Relaxed structures from a DFT study of Se on As's site at the Ga core of the 30° Shockley partial in GaAs (F-43m)

They can include metastable forms and reference structures, such as a clean host or a free molecule. Learned potentials proposed many of the starting structures, and made any amorphous part.

The defect in the dipole's cell (As287Ga288Se, net moment 1 μB), relaxed in r2SCAN:
576
Lattice="21.4436 -19.6645 0.9696 20.3312 19.6645 -0.8532 0 0 16.0337" pbc="T T T"
As 12.493 9.404 -0.363
Ga 28.722 10.229 -0.283
As 17.194 6.13 -0.187
As 24.148 6.125 -0.152
Ga 19.513 6.941 -0.153
Ga 26.448 6.945 -0.2
As 19.488 9.394 -0.164
As 26.425 9.393 -0.207
Ga 14.827 10.211 -0.235
Ga 21.803 10.209 -0.156
As 14.854 12.674 -0.207
Ga 24.214 3.674 -0.1
As 21.806 12.663 -0.119
Ga 17.185 13.484 -0.131
Ga 24.117 13.481 -0.145
As 24.138 15.933 -0.069
Ga 15.213 0.408 0.04
As 17.247 15.941 -0.044
Ga 19.577 16.776 -0.015
As 12.967 -0.461 0.11
Ga 26.86 -2.862 0.237
Ga 12.99 -2.921 0.277
As 31.644 -3.588 0.397
Ga 10.735 -6.304 0.469
Ga 31.623 -6.073 0.494
As 10.759 -3.898 0.473
As 8.396 -7.005 0.6
Ga 6.105 -2.901 0.731
Ga 34 -2.817 0.864
As 6.139 -0.429 0.89
Ga 3.9 0.44 0.979
As 41.202 -0.425 1.107
Ga 38.921 0.411 1.167
As 4.219 2.884 1.21
As 34.163 -0.373 1.289
Ga 6.587 3.679 1.281
As 6.638 6.14 1.374
Ga 34.496 3.763 1.517
As 34.533 6.197 1.546
Ga 8.983 6.927 1.553
Ga 11.328 10.25 1.615
As 11.428 2.806 1.675
As 32.205 2.984 1.685
As 13.689 6.127 1.717
Ga 29.898 7.008 1.688
As 29.893 9.441 1.697
As 9.585 -0.626 1.772
Ga 13.744 3.669 1.792
As 27.617 6.139 1.793
Ga 16.016 6.943 1.802
As 16 9.401 1.783
As 22.962 9.392 1.844
Ga 18.325 10.212 1.838
Ga 25.269 10.209 1.808
As 25.266 12.657 1.84
As 18.436 2.856 1.904
As 25.377 2.855 1.909
Ga 20.744 3.672 1.916
Ga 27.667 3.686 1.861
As 20.68 6.124 1.86
Ga 22.989 6.941 1.853
As 18.339 12.668 1.875
Ga 20.66 13.487 1.896
As 23.22 -0.421 2.046
As 30.04 -0.414 1.96
Ga 11.775 0.388 2.046
Ga 25.517 0.402 2.01
As 20.707 15.942 1.98
Ga 23.024 16.775 1.963
As 16.3 -0.419 2.09
Ga 18.588 0.407 2.056
As 18.72 -16.789 2.209
Ga 21.038 -15.956 2.177
As 21.046 -3.686 2.188
Ga 16.416 -2.871 2.207
Ga 23.356 -2.872 2.191
As 21.106 -13.501 2.253
Ga 16.508 -12.662 2.315
Ga 23.429 -12.684 2.265
As 16.507 -10.216 2.336
As 23.45 -10.227 2.29
Ga 18.817 -9.402 2.291
Ga 25.776 -9.415 2.335
As 18.793 -6.952 2.273
As 25.767 -6.958 2.307
Ga 14.165 -6.16 2.343
Ga 21.105 -6.138 2.256
As 14.127 -3.71 2.292
As 28.05 -3.682 2.285
Ga 30.37 -2.832 2.323
Ga 28.093 -6.14 2.378
Ga 9.566 -3.014 2.409
Ga 32.168 0.637 2.383
As 30.449 -10.259 2.481
Ga 11.883 -9.444 2.465
As 11.873 -7.011 2.486
As 32.793 -6.936 2.534
Ga 7.239 -6.195 2.622
As 7.255 -3.754 2.68
Ga 35.135 -6.155 2.757
As 35.19 -3.696 2.846
Ga 7.498 0.401 2.78
Ga 37.546 -2.893 2.941
As 2.813 -0.424 2.978
Ga 0.536 0.42 3.038
As 37.786 -0.439 3.155
Ga 35.508 0.363 3.254
As 7.802 2.822 3.271
As 35.617 2.854 3.463
Ga 10.179 3.588 3.608
As 10.164 6.074 3.587
Ga 33.379 7.002 3.569
As 12.495 9.405 3.646
Ga 31.074 3.851 3.696
As 31.052 6.264 3.684
Ga 12.493 6.929 3.696
Ga 28.735 10.234 3.724
As 14.935 2.853 3.838
As 28.838 2.86 3.842
As 17.192 6.127 3.823
Ga 26.458 6.956 3.805
As 19.491 9.395 3.844
As 26.432 9.404 3.801
Ga 14.827 10.218 3.775
As 14.848 12.682 3.806
As 21.916 2.854 3.931
Ga 17.254 3.672 3.888
Ga 24.214 3.674 3.909
As 24.157 6.127 3.855
Ga 19.511 6.94 3.857
Ga 21.807 10.213 3.853
As 21.818 12.669 3.887
Ga 17.18 13.487 3.883
Ga 24.132 13.491 3.862
As 24.181 15.947 3.933
Ga 22.057 0.403 4.041
Ga 28.906 0.378 3.982
As 17.235 15.943 3.977
Ga 19.566 16.775 4
As 12.791 -0.439 4.132
As 19.764 -0.417 4.062
As 26.625 -0.424 4.056
Ga 15.09 0.406 4.06
As 22.179 -16.783 4.174
Ga 17.58 -15.96 4.234
Ga 24.514 -15.955 4.19
As 17.578 -3.688 4.215
As 24.53 -3.693 4.219
Ga 19.878 -2.868 4.182
As 17.643 -13.503 4.301
As 24.585 -13.499 4.271
Ga 19.955 -12.681 4.267
Ga 26.921 -12.691 4.338
As 19.968 -10.226 4.293
Ga 22.286 -9.41 4.291
As 15.329 -6.959 4.34
As 22.268 -6.956 4.271
Ga 17.633 -6.138 4.277
Ga 24.587 -6.147 4.296
Ga 12.947 -2.889 4.281
Ga 26.846 -2.87 4.253
As 13.051 -10.232 4.443
As 26.952 -10.227 4.353
Ga 15.352 -9.404 4.352
As 29.298 -6.937 4.408
As 31.658 -3.587 4.4
Ga 29.286 -9.412 4.46
Ga 10.688 -6.153 4.475
Ga 31.628 -6.073 4.5
As 10.656 -3.694 4.478
As 8.391 -6.988 4.61
Ga 6.17 -2.895 4.734
As 6.38 -0.433 4.832
Ga 34.038 -2.851 4.855
Ga 4.071 0.413 4.938
Ga 32.252 0.647 4.868
As 41.153 -0.425 5.139
Ga 38.868 0.413 5.209
As 4.246 2.871 5.207
As 34.373 -0.434 5.279
Ga 6.605 3.663 5.276
As 6.649 6.13 5.37
Ga 34.511 3.76 5.483
As 34.539 6.197 5.544
As 32.23 2.975 5.637
Ga 8.991 6.922 5.558
Ga 11.328 10.25 5.623
As 11.4 2.799 5.691
As 13.683 6.119 5.729
Ga 29.898 7.016 5.711
As 29.891 9.449 5.718
Ga 13.726 3.655 5.807
Ga 27.663 3.69 5.827
As 27.616 6.143 5.8
Ga 16.01 6.939 5.81
As 16 9.398 5.789
Ga 18.326 10.21 5.845
Ga 25.269 10.207 5.817
As 30.24 -0.354 5.946
As 18.438 2.857 5.913
As 25.373 2.856 5.918
Ga 20.746 3.671 5.926
As 20.681 6.124 5.868
Ga 22.991 6.939 5.859
As 22.962 9.39 5.852
As 18.346 12.666 5.88
As 25.264 12.654 5.853
Ga 20.666 13.489 5.9
Ga 18.585 0.407 6.041
Ga 25.478 0.403 6.045
As 20.723 15.944 5.979
Ga 23.042 16.783 5.959
As 16.295 -0.417 6.061
As 23.192 -0.423 6.073
Ga 11.598 0.373 6.127
As 18.717 -16.787 6.222
Ga 21.036 -15.956 6.191
As 21.039 -3.686 6.202
Ga 16.403 -2.868 6.205
Ga 23.349 -2.873 6.203
As 21.105 -13.5 6.263
Ga 16.509 -12.659 6.318
Ga 23.428 -12.679 6.275
As 16.507 -10.212 6.347
As 23.453 -10.222 6.298
Ga 18.816 -9.4 6.302
Ga 25.781 -9.41 6.345
As 25.777 -6.95 6.314
As 18.789 -6.95 6.286
Ga 14.158 -6.148 6.343
Ga 21.101 -6.138 6.268
As 14.111 -3.699 6.284
As 28.074 -3.662 6.288
Ga 30.397 -2.79 6.317
Ga 11.876 -9.427 6.447
As 11.863 -6.991 6.446
Ga 28.105 -6.126 6.384
As 30.451 -10.263 6.489
As 32.79 -6.936 6.545
Ga 7.235 -6.194 6.641
Ga 9.534 -2.965 6.567
As 7.24 -3.759 6.72
Ga 35.13 -6.152 6.776
As 35.175 -3.691 6.878
As 2.876 -0.417 6.928
Ga 7.408 0.406 6.936
Ga 37.527 -2.882 6.96
As 9.578 -0.601 7.04
Ga 0.59 0.418 7.003
As 37.704 -0.421 7.206
Ga 35.414 0.443 7.332
As 7.766 2.838 7.297
As 35.603 2.901 7.475
Ga 10.155 3.584 7.623
As 10.159 6.072 7.6
Ga 33.373 7.005 7.561
Ga 31.073 3.742 7.66
As 31.071 6.189 7.678
Ga 12.488 6.928 7.704
As 12.495 9.405 7.654
Ga 28.724 10.237 7.734
As 14.941 2.846 7.845
As 28.811 2.885 7.837
As 17.193 6.13 7.83
Ga 26.454 6.945 7.811
As 26.428 9.394 7.811
Ga 14.828 10.213 7.782
As 14.856 12.675 7.811
Ga 28.992 0.44 7.905
As 21.915 2.852 7.944
Ga 17.25 3.677 7.895
Ga 24.217 3.674 7.918
As 24.151 6.125 7.866
Ga 19.512 6.941 7.864
As 19.489 9.396 7.853
Ga 21.805 10.212 7.86
As 21.812 12.667 7.897
Ga 17.188 13.485 7.885
Ga 24.123 13.49 7.871
As 24.158 15.942 7.947
As 26.697 -0.412 8.03
As 17.253 15.941 7.971
Ga 19.586 16.776 8.001
As 12.899 -0.434 8.113
As 19.725 -0.416 8.077
Ga 15.159 0.397 8.064
Ga 22.023 0.4 8.059
As 22.194 -16.785 8.176
Ga 17.584 -15.954 8.246
Ga 24.528 -15.96 8.19
As 17.558 -3.682 8.223
As 24.541 -3.686 8.224
Ga 19.862 -2.866 8.191
As 17.643 -13.498 8.308
As 24.592 -13.503 8.271
Ga 19.957 -12.679 8.275
Ga 26.929 -12.701 8.338
As 19.973 -10.224 8.3
Ga 22.29 -9.408 8.299
As 15.312 -6.953 8.348
As 22.274 -6.954 8.277
Ga 17.619 -6.134 8.286
Ga 24.594 -6.141 8.301
Ga 12.952 -2.888 8.292
Ga 26.859 -2.862 8.251
As 13.032 -10.215 8.446
As 26.954 -10.234 8.358
Ga 15.341 -9.401 8.357
As 29.295 -6.94 8.417
As 31.641 -3.591 8.409
Ga 29.286 -9.416 8.466
Ga 10.726 -6.251 8.491
Ga 31.623 -6.075 8.51
As 10.718 -3.845 8.496
As 8.397 -6.997 8.62
Ga 6.127 -2.871 8.751
Ga 33.995 -2.82 8.876
As 6.212 -0.407 8.918
Ga 3.957 0.424 8.986
As 41.22 -0.424 9.12
Ga 38.935 0.411 9.177
As 4.226 2.877 9.225
As 34.167 -0.372 9.298
Ga 6.59 3.673 9.293
As 6.641 6.136 9.388
Ga 34.503 3.764 9.507
As 34.534 6.198 9.544
Ga 8.986 6.923 9.568
Ga 11.329 10.249 9.632
As 11.415 2.795 9.697
As 32.203 2.999 9.674
As 13.686 6.123 9.735
Ga 29.905 7.002 9.687
As 29.894 9.438 9.715
Ga 13.727 3.662 9.807
As 27.621 6.139 9.809
Ga 16.011 6.941 9.819
As 16 9.399 9.8
Ga 25.267 10.209 9.823
As 18.429 2.855 9.922
As 25.385 2.856 9.928
Ga 20.739 3.67 9.933
Ga 27.677 3.686 9.86
As 20.677 6.123 9.877
Ga 22.986 6.939 9.868
As 22.96 9.39 9.861
Ga 18.324 10.212 9.854
As 18.341 12.669 9.892
As 25.264 12.656 9.858
Ga 20.662 13.489 9.911
As 9.512 -0.609 9.952
As 30.037 -0.415 9.965
Ga 25.517 0.402 10.021
As 20.714 15.944 9.996
Ga 23.033 16.779 9.977
As 16.268 -0.416 10.115
As 23.22 -0.42 10.061
Ga 11.696 0.366 10.093
Ga 18.564 0.405 10.076
As 18.729 -16.789 10.225
Ga 21.046 -15.958 10.195
As 21.044 -3.685 10.203
Ga 16.396 -2.866 10.226
Ga 23.355 -2.872 10.206
As 21.11 -13.503 10.268
Ga 16.509 -12.66 10.324
Ga 23.433 -12.685 10.279
As 16.506 -10.214 10.348
As 23.453 -10.228 10.306
Ga 18.817 -9.401 10.305
Ga 25.779 -9.417 10.35
As 18.792 -6.951 10.286
As 25.769 -6.959 10.322
Ga 21.103 -6.137 10.271
As 14.103 -3.694 10.306
As 28.051 -3.681 10.299
Ga 30.372 -2.833 10.335
Ga 32.163 0.658 10.334
Ga 14.152 -6.145 10.362
Ga 28.094 -6.14 10.393
As 30.451 -10.262 10.498
Ga 11.877 -9.427 10.477
As 11.86 -6.99 10.506
Ga 9.547 -2.96 10.478
As 32.794 -6.936 10.551
Ga 7.234 -6.19 10.64
As 7.251 -3.755 10.706
Ga 35.135 -6.154 10.774
As 35.19 -3.692 10.86
Ga 7.526 0.397 10.909
Ga 37.549 -2.896 10.954
As 2.839 -0.421 10.991
Ga 0.556 0.418 11.051
As 37.793 -0.44 11.165
Ga 35.513 0.35 11.262
As 7.782 2.835 11.303
As 35.617 2.845 11.459
Ga 10.157 3.582 11.619
Ga 31.034 3.868 11.626
As 10.162 6.07 11.608
Ga 33.388 7.003 11.562
As 31.058 6.271 11.707
Ga 12.489 6.926 11.712
As 12.494 9.403 11.664
Ga 28.733 10.231 11.737
As 17.187 6.123 11.839
Ga 26.455 6.956 11.814
As 26.43 9.403 11.816
Ga 14.825 10.217 11.791
As 14.847 12.681 11.822
As 14.924 2.846 11.854
As 21.915 2.853 11.947
As 28.835 2.85 11.867
Ga 17.245 3.667 11.906
Ga 24.214 3.674 11.922
As 24.155 6.126 11.87
Ga 19.507 6.937 11.873
As 19.488 9.392 11.861
Ga 21.804 10.211 11.868
As 21.815 12.667 11.905
Ga 17.18 13.486 11.899
Ga 24.128 13.489 11.878
Ga 28.91 0.365 11.993
As 17.235 15.943 11.993
As 24.174 15.945 11.956
Ga 19.565 16.775 12.014
As 19.764 -0.418 12.071
As 26.626 -0.424 12.07
Ga 15.061 0.398 12.1
Ga 22.057 0.402 12.054
As 22.186 -16.784 12.192
Ga 17.589 -15.959 12.249
Ga 24.519 -15.956 12.203
As 17.576 -3.69 12.225
As 24.532 -3.693 12.234
Ga 19.876 -2.869 12.196
As 12.749 -0.438 12.194
As 17.643 -13.503 12.312
As 24.588 -13.5 12.286
Ga 19.959 -12.681 12.28
Ga 26.923 -12.69 12.35
As 19.969 -10.226 12.306
Ga 22.287 -9.411 12.306
As 15.328 -6.96 12.349
As 22.269 -6.957 12.285
Ga 17.632 -6.14 12.292
Ga 24.589 -6.147 12.311
Ga 12.938 -2.884 12.312
Ga 26.848 -2.871 12.268
As 26.953 -10.226 12.368
Ga 15.353 -9.405 12.362
As 29.299 -6.935 12.424
As 31.658 -3.587 12.416
As 13.051 -10.233 12.45
Ga 29.287 -9.412 12.475
Ga 10.683 -6.151 12.513
Ga 31.63 -6.075 12.517
As 10.646 -3.692 12.53
As 8.388 -6.993 12.626
Ga 6.161 -2.902 12.752
Ga 32.247 0.579 12.814
Ga 34.036 -2.856 12.871
As 6.345 -0.438 12.9
Ga 4.049 0.417 12.985
As 41.154 -0.424 13.148
Ga 38.869 0.413 13.221
As 4.24 2.875 13.229
As 34.384 -0.429 13.299
Ga 6.593 3.682 13.291
As 6.643 6.143 13.392
Ga 34.6 3.778 13.49
As 34.528 6.204 13.556
Ga 8.987 6.926 13.573
Ga 11.328 10.251 13.64
As 11.38 2.78 13.72
Se 32.225 3 13.657
As 13.675 6.108 13.746
Ga 29.884 7.017 13.726
As 29.891 9.447 13.733
Ga 13.717 3.641 13.823
Ga 27.655 3.698 13.843
As 27.607 6.146 13.816
Ga 16.005 6.931 13.827
As 15.996 9.392 13.805
Ga 25.266 10.203 13.833
As 18.438 2.855 13.927
As 25.371 2.855 13.933
Ga 20.746 3.671 13.94
As 20.68 6.123 13.883
Ga 22.989 6.938 13.874
As 22.959 9.389 13.868
Ga 18.322 10.205 13.862
As 25.258 12.649 13.87
As 18.341 12.662 13.897
Ga 20.661 13.485 13.917
As 30.242 -0.342 13.969
As 20.712 15.941 13.997
Ga 23.028 16.78 13.976
As 16.314 -0.425 14.071
As 23.195 -0.424 14.085
Ga 18.599 0.406 14.054
Ga 25.481 0.401 14.06
As 18.716 -16.788 14.239
Ga 21.038 -15.955 14.206
As 21.042 -3.689 14.215
Ga 16.415 -2.876 14.222
Ga 23.351 -2.875 14.218
As 21.105 -13.499 14.278
Ga 16.516 -12.664 14.332
Ga 23.429 -12.677 14.289
As 23.454 -10.221 14.314
Ga 18.817 -9.405 14.316
As 18.79 -6.955 14.299
As 25.779 -6.947 14.331
Ga 21.102 -6.141 14.283
As 14.125 -3.713 14.293
As 28.08 -3.654 14.305
Ga 30.409 -2.788 14.34
Ga 11.619 0.37 14.253
As 16.505 -10.218 14.359
Ga 25.782 -9.408 14.36
Ga 14.167 -6.162 14.359
Ga 28.109 -6.121 14.4
As 30.451 -10.26 14.506
Ga 11.882 -9.447 14.461
As 11.874 -7.015 14.459
As 32.79 -6.935 14.563
Ga 9.529 -3.012 14.636
Ga 7.231 -6.21 14.655
As 7.227 -3.774 14.741
Ga 35.129 -6.152 14.792
As 35.173 -3.69 14.896
Ga 37.526 -2.883 14.975
As 2.842 -0.418 14.956
Ga 0.564 0.42 15.025
Ga 7.337 0.425 14.99
As 37.702 -0.42 15.219
As 9.512 -0.619 15.261
As 7.754 2.848 15.315
Ga 35.411 0.434 15.366
As 35.59 2.895 15.507
Ga 10.149 3.594 15.643
As 10.154 6.078 15.619
Ga 33.387 6.999 15.596
As 31.071 6.213 15.693
Ga 12.487 6.927 15.721
Ga 31.02 3.791 15.8
Ga 28.994 0.432 15.944
As 14.948 2.848 15.86
As 28.79 2.877 15.852
Ga 17.259 3.678 15.91
As 26.696 -0.412 16.048
As 21.914 2.851 15.958
As 19.738 -0.418 16.09
Ga 22.032 0.399 16.074
As 22.187 -16.783 16.195
Ga 24.521 -15.955 16.206
As 17.57 -3.689 16.238
As 24.542 -3.685 16.241
Ga 19.871 -2.869 16.207
Ga 17.582 -15.953 16.261
As 17.64 -13.499 16.328
As 24.587 -13.499 16.29
Ga 19.956 -12.68 16.292
As 19.971 -10.225 16.317
Ga 22.289 -9.408 16.316
As 22.274 -6.954 16.294
Ga 17.627 -6.141 16.303
Ga 24.594 -6.141 16.318
Ga 26.923 -12.694 16.358
As 26.952 -10.229 16.378
Ga 15.347 -9.41 16.375
As 15.322 -6.963 16.362
As 29.294 -6.937 16.434
As 13.037 -10.226 16.462
Ga 29.285 -9.413 16.483
